DFT results

Bi₂O₂S (#58), Co at an interstitial site; r2SCAN, against HSE06's band edges; distance of the deepest charge transition level from the closer band edge: 0.76 eV
CdBiCsTe₃ (#63); r2SCAN+rVV10; mean atomic volume: 37.6 Å^3/atom
(102) RuMo₂Nb₃ surface (#123); r²SCAN; surface energy: 2.91 J m-2
Ca7Mg24SnO32 (Fmmm); r2SCAN0; calculated energy gap: 4.13 eV
(100) Cd₃TeS₂ surface (#43); r²SCAN; surface energy: 0.36 J m-2
InCdAsS (#160); r2SCANh; calculated energy gap: 1.00 eV
Ba2ErBiO6 (C2/m), Cd on Er's site; r2SCAN, against HSE06's band edges (remark: 4f levels left out); donor ionization energy ΔED from the conduction band edge: 2.95 eV; acceptor level position above Ev: 0.71 eV; distance of the deepest charge transition level from the closer band edge: 0.71 eV
InGaAsP (R3m); r²SCAN; lowest antisite pair formation energy: -0.45 eV
(210) InPd₄Sb surface (#62); r²SCAN; electron work function: 4.66 eV
PbCuDy (#186); r²SCAN; current spin polarisation (positive for majority spin): 0.00 %; lowest plasma frequency ωp along any direction: 1.36 eV; largest plasma energy ħω_p along any direction: 2.29 eV; product of bulk resistivity and electron mean free path: 72.8 10⁻¹⁶ Ω m²; ρλ along the best axis: 59.5 10⁻¹⁶ Ω m²; ρλ along the worst axis: 130.8 10⁻¹⁶ Ω m²
Hf₈C₂O (#12), interstitial O; r²SCAN; interstitial oxygen binding energy: 5.74 eV; lattice volume expansion due to a single oxygen interstitial: 1.9 Å³; change in total cell magnetisation on addition of one oxygen atom: 0.00 μ_B
RuTi₁₂Zr₃Ba₁₆O₄₈ (#1); HSEsol (remark: the magnetic order is undecided); magnetization M: 0.03 Bohr magnetons per atom